Formula	Case	Functional	Remark	log10 kf(200 °C) in s⁻¹	log10 kf(300 °C) in s⁻¹	log10 kf(400 °C) in s⁻¹	log10 of the reactive sticking coefficient at 300 °C, neglecting site blocking by the layer
reaction MoH2Cp2* → MoH2(Cp)* + (Cp)* on Mo(110) precovered with 6.8 O per nm²	A = 1.75 nm²	harmonic transition-state theory on r²SCAN+rVV10//rev-vdW-DF2	the same calculation in rev-vdW-DF2 missed its lab check on clean surfaces' barriers; may be too fast, as any rise to the separated fragments isn't counted	12.5	12.5	12.6	0.0